| compound | symmetry | theory | magnetic moment [μB/atom] |
|---|---|---|---|
| Ba₆Cu₂Zn | Immm | r²SCAN | 0.01 |